{"compound": "clean MgO(100) surface", "system": "Sn atom (bonded to 4 N, and to O of the surface) of intact adsorbed Sn(NMe2)4, areal coverage of 0.71 per square nanometer", "method": "PBEsol ΔSCF on r²SCAN+rVV10 geometries", "remark": "its lab check passed, but had no case like this; its calibration, in a metal, may not carry over", "BE(Sn 3d5/2) relative to E_vac of the surface prior to adsorption (single-line experimental calibration) [eV]": 490.76}
{"compound": "a-Al2O3 on a-InGaZn4O7", "system": "added Sn atom (bonded to 6 O at 2.02 to 2.29 Å; 7.0 Å into the amorphous InGaZn4O7 from the interface) at Sn on Zn's site with added H (charge +3; 6.2 Å into the amorphous InGaZn4O7 from the interface) in a stack", "method": "PBEsol ΔSCF on HSE06 geometries", "remark": "atoms' shifts narrowly missed their lab check; one small model of the interface; includes a wider rearrangement of the stack", "Sn 3d5/2 core-level binding energy referenced to the a-InGaZn4O7 VBM (calibrated against one experimental line) [eV]": 485.58}
{"compound": "hydroxylated wurtzite ZnO(10-10) with 3.0 on-top OH, 3.0 μ-OH and 3.0 H2O per square nanometre", "system": "Sn atom (in C6H18N3Sn; bonded to 3 N, and to 2 O of the surface) of the adsorbed product of the step O-H* + Sn(NMe2)4 → O-Sn(NMe2)3* + HNMe2, areal coverage of 0.75 per square nanometer", "method": "HSE06 ΔSCF on r²SCAN+rVV10 geometries", "remark": "its lab check passed, but had no case like this; its calibration, in a metal, may not carry over; the product may have lower forms", "BE(Sn 3d5/2) relative to E_vac of the surface prior to adsorption (single-line experimental calibration) [eV]": 491.21}